a-Si0.39Sr0.39Mg0.22O0.96N0.287 by DFT-HSE06 (remark: a learned potential made the glass) → calculated gap with tail states 3.59 eV
a-Si0.74Mg0.26O1.02N0.48 by DFT-HSE06 (remark: a learned potential made the glass) → calculated gap with tail states 4.31 eV